Calculated properties

Ta3AlC4 (#65) by MACE-MPA-0 (machine-learned potential) (remark: without LO-TO splitting) => top zone-centre optical mode 699 cm^-1